Calculated properties

We ran r²SCAN on LaReIrSi2 (space group I-4m2) and found that its density is 10.50 g/cm³, its cohesive energy is 6.40 eV/atom and its states at Fermi level is 0.55 per eV per atom.

We ran r²SCAN+rVV10 on CoTa2F12·2H2O (space group P-1) and found that its density is 4.54 g/cm³, its energy above competing phases is 3 meV/atom and its cohesive energy is 4.91 eV/atom.

We ran r²SCAN on GaNi2Sb2 (space group P-3m1) and found that its density is 7.02 g/cm³, its energy above competing phases is 86 meV/atom, its cohesive energy is 3.65 eV/atom and its states at Fermi level is 0.41 per eV per atom.

When TcPbO3 (space group C2/c) is calculated with r²SCAN, the density is 9.03 g/cm³, the energy above competing phases is 33 meV/atom and the cohesive energy is 5.00 eV/atom.

We ran r²SCAN on Zr3Nb2Ga3 (space group P63/mcm) and found that its density is 7.35 g/cm³, its energy above competing phases is -9 meV/atom, its cohesive energy is 5.38 eV/atom and its states at Fermi level is 0.44 per eV per atom.

We ran r²SCAN+rVV10 on MgCd3TeS3 (space group P3m1) and found that its density is 4.57 g/cm³, its energy above competing phases is 60 meV/atom and its cohesive energy is 3.08 eV/atom.

When Al3DyC3 (space group Pbca) is calculated with r²SCAN+rVV10, the density is 5.33 g/cm³ and the energy above competing phases is -106 meV/atom.

When Cu2CaO3 (space group Pmmn) is calculated with r²SCAN+U, the density is 4.93 g/cm³ and the energy above competing phases is 30 meV/atom.

When Ba5La3Sb6 (space group P21) is calculated with r²SCAN+rVV10, the density is 5.84 g/cm³, the energy above competing phases is 30 meV/atom, the cohesive energy is 4.26 eV/atom and the states at Fermi level is 0.64 per eV per atom.

When ZrHf2Sc2Si3 (space group Cmcm) is calculated with r²SCAN, the density is 6.93 g/cm³, the energy above competing phases is 37 meV/atom, the cohesive energy is 5.88 eV/atom and the states at Fermi level is 0.39 per eV per atom.

We ran r²SCAN+rVV10 on CsLiUSe3 (space group Cmcm) and found that its density is 5.69 g/cm³, its energy above competing phases is -34 meV/atom and its cohesive energy is 4.35 eV/atom.

We ran r²SCAN on Ta5AuBiAg5Cs12Te20Se4 (space group C2) and found that its density is 5.24 g/cm³, its energy above competing phases is 52 meV/atom and its cohesive energy is 3.38 eV/atom.

We ran r²SCAN on HfTaN3 (space group Pnma) and found that its density is 12.74 g/cm³, its energy above competing phases is 87 meV/atom, its cohesive energy is 7.20 eV/atom and its states at Fermi level is 0.07 per eV per atom.

When MoHoO4Cl (space group C2/m) is calculated with r²SCAN, the density is 5.03 g/cm³ and the energy above competing phases is -35 meV/atom.

We ran optB86b-vdW on SnO (space group Cmcm) and found that its density is 5.24 g/cm³ and its energy above competing phases is 61 meV/atom. Experimentally, SnO (P4/nmm) has a density of 6.45 g/cm³ (given as specific gravity).

When AlGaCs2Te4 (space group C2) is calculated with r²SCAN+rVV10, the density is 4.55 g/cm³, the energy above competing phases is 22 meV/atom and the cohesive energy is 3.22 eV/atom.

We ran r²SCAN+rVV10 on GaSCl (space group R3m) and found that its density is 3.27 g/cm³, its energy above competing phases is -30 meV/atom and its cohesive energy is 3.56 eV/atom.

When PoO2 (space group Fm-3m) is calculated with r²SCAN, the density is 9.85 g/cm³ and the cohesive energy is 3.60 eV/atom. Measurements on PoO2 (Fm-3m) find a density of 8.9 g/cm³ (cubic, 298 K).

We ran r²SCAN on NiPr4Sb4 (space group P-4m2) and found that its density is 6.78 g/cm³ and its states at Fermi level is 0.163 per eV per atom.

When Ta4SbSe (space group Pmma) is calculated with r²SCAN, the density is 12.31 g/cm³, the energy above competing phases is 31 meV/atom, the cohesive energy is 6.48 eV/atom and the states at Fermi level is 0.33 per eV per atom.

We ran r²SCAN on Au3BaCs (space group Pmmn) and found that its density is 9.40 g/cm³, its energy above competing phases is 88 meV/atom, its cohesive energy is 3.13 eV/atom and its states at Fermi level is 0.37 per eV per atom.

We ran r²SCAN+rVV10 on Pb21BiV6O56P7 (space group R3) and found that its density is 7.56 g/cm³ and its cohesive energy is 5.08 eV/atom.

We ran r²SCAN on GeB3O6 (space group Pa-3) and found that its density is 2.49 g/cm³, its energy above competing phases is 39 meV/atom and its cohesive energy is 6.23 eV/atom.

When Ca3As2S6 (space group P-1) is calculated with optB86b-vdW, the density is 2.94 g/cm³ and the energy above competing phases is 117 meV/atom.

We ran r²SCAN on Pt3Hf (space group P6_3/mmc) and found that its density is 19.77 g/cm³, its energy above competing phases is 31 meV/atom, its cohesive energy is 6.98 eV/atom and its states at Fermi level is 0.15 per eV per atom.

When ordered CaTe0.25S0.75 (space group C2/m) is calculated with r²SCAN+rVV10, the density is 3.19 g/cm³, the energy above competing phases is 50 meV/atom and the cohesive energy is 4.87 eV/atom.

When Ti9Ca10H4O26 (space group Pm) is calculated with r²SCAN, the density is 3.69 g/cm³, the energy above competing phases is 40 meV/atom and the cohesive energy is 6.06 eV/atom.

When TiFePt2 (space group I4/mmm) is calculated with r²SCAN, the density is 14.20 g/cm³, the energy above competing phases is -22 meV/atom, the cohesive energy is 5.94 eV/atom and the states at Fermi level is 0.53 per eV per atom.

When BiPd5S2 (space group I4/mmm) is calculated with r²SCAN+rVV10, the density is 9.40 g/cm³, the energy above competing phases is 109 meV/atom, the cohesive energy is 4.12 eV/atom and the states at Fermi level is 0.47 per eV per atom.

We ran r²SCAN on W3Hf5O19 (space group C2) and found that its density is 8.94 g/cm³, its energy above competing phases is 36 meV/atom and its cohesive energy is 7.17 eV/atom.

When AlIr3Zr2Ge (space group R3m) is calculated with GGA-PBEsol, the density is 12.02 g/cm³ and the energy above competing phases is 57 meV/atom.

We ran r²SCAN on Si6O25P5 (space group P1) and found that its density is 2.73 g/cm³, its energy above competing phases is 57 meV/atom and its cohesive energy is 5.80 eV/atom.